Simulation summary

Pb2Sn2S2TeSe (space group Pm), uniaxial strain ∥ [100]: +2.4% by rVV10 -> lowest zone-center optical phonon frequency (negative if imaginary) 22.81 cm-1
GaIn2Sb3 (space group Imm2) by r2SCAN meta-GGA -> lowest zone-center optical phonon frequency (negative if imaginary) 43.42 cm-1, average lattice thermal conductivity at room temperature 12.78 W/(m·K), average lattice thermal conductivity of the isotopically pure crystal at room temperature 12.87 W/(m·K)
Sr4AsI5 (space group C2/m) by PET-OMat-S (machine-learned potential) -> lowest zone-center optical phonon frequency (negative if imaginary) 27.42 cm-1
ZnCu2Ni (space group Fm-3m) by HSE06 hybrid DFT -> lowest zone-center optical phonon frequency (negative if imaginary) 166.8 cm-1
Zn2Cd3Se3STe (space group Cm), uniaxial strain ∥ [010]: +2% by DFT (PBEsol) -> lowest zone-center optical phonon frequency (negative if imaginary) 32.55 cm-1
AlNb3C (space group Pm-3m) by N12 -> lowest zone-center optical phonon frequency (negative if imaginary) 196.0 cm-1
Al4ZnMgO8 (space group R3m) by PET-MAD-S 1.6 (machine-learned potential) -> lowest zone-center optical phonon frequency (negative if imaginary) 199.3 cm-1, average lattice thermal conductivity at room temperature 19.20 W/(m·K), lattice thermal conductivity perpendicular to the c axis at room temperature 17.50 W/(m·K), κL along the c axis at room temperature 22.58 W/(m·K), average lattice thermal conductivity of the isotopically pure crystal at room temperature 19.83 W/(m·K)
SnClBr3 (space group Cc) by rVV10 -> lowest zone-center optical phonon frequency (negative if imaginary) 35.57 cm-1
kesterite ZnCu2GeS4 (space group I-4), +3% biaxial strain parallel to (110) by r2SCAN meta-GGA -> lowest zone-center optical phonon frequency (negative if imaginary) 75.07 cm-1
PtN2 (space group Pa-3), +0.8% biaxial strain in the (001) plane by DFT (PBEsol) -> lowest zone-center optical phonon frequency (negative if imaginary) 176.0 cm-1, mean electronic dielectric constant ε∞ 19.18, static refractive index n(0) averaged over directions 4.379
AlSiCN (space group P3m1), -1.2% biaxial strain parallel to (0001) by r2SCAN meta-GGA -> lowest zone-center optical phonon frequency (negative if imaginary) 255.8 cm-1, mean electronic dielectric constant ε∞ 5.327, static refractive index n(0) averaged over directions 2.308, linear birefringence (e-ray index minus o-ray index) 0.009
AlPt2Nb (space group P4/mmm) by HSE06 hybrid DFT -> lowest zone-center optical phonon frequency (negative if imaginary) 85.45 cm-1